Calculated properties

TiCo₂Ag intermetallic [#123]
functional: MACE-MPA-0 (machine-learned potential)
lowest optical phonon at the zone centre (negative if imaginary): 113.9 cm⁻¹

ZrCoBi [F-43m]
functional: WC
calculated smallest direct gap: 1.665 eV